DFT results

At the HSE03 level, ordered Sn0.5Si0.5O2 (P2, no. 3) (+1% biaxial strain in the (001) plane) shows a calculated minimum direct energy gap of 4.285 eV.

At the DFT (PBE) level, CdCO3 (R-3c, no. 167) (on the lattice of MnCO3) shows a calculated minimum direct energy gap of 4.203 eV.

According to HSE06@PBE, ordered Ga0.5Al0.5As0.875Sb0.125 (Pm, no. 6) has a calculated minimum direct energy gap of 1.165 eV.

According to mBJ, cubic BaTiO3 has a calculated minimum direct energy gap of 2.839 eV. As measured, it has a band gap of 3.41 eV (thermal gap from high-temperature equilibrium conductivity (above 600 C), conductivity minimum vs PO2).

According to DFT (PBEsol), TlAlSe2 (I4/mcm, no. 140) (+1.5% biaxial strain in the (100) plane) has a calculated minimum direct energy gap of 0.422 eV.

According to PBE0@PBE, WN2 (P6_3/mmc, no. 194) (-1.2% uniaxial strain along [0001]) has a calculated minimum direct energy gap of 2.735 eV.

According to hybrid DFT (HSE06), ordered Hg0.5Zn0.5Se0.5Te0.5 (P3m1, no. 156) (on the lattice of CdZnSeTe) has a calculated minimum direct energy gap of 0.572 eV.

At the HSE03 level, TiSe2O6 (P2_1/c, no. 14) (+1.5% biaxial strain in the (100) plane) shows a calculated minimum direct energy gap of 3.837 eV.